Simulation summary

ZrGeSi₄N₈ [F4̄3m] was studied in revPBE, where its CBM effective mass equals 0.31 m0.
When MgO (Fm-3m) is measured, the mean surface energy is 1 J/m² (298 K, in vacuum or inert gas). a (110)-oriented magnesium oxide surface [Fm3̄m] (film 6.0 angstroms in thickness) was studied in PBE+D3(BJ) (remark: doubtful: it includes the strain energy of another functional's geometry), where its surface energy per unit area equals 2.57 J m⁻².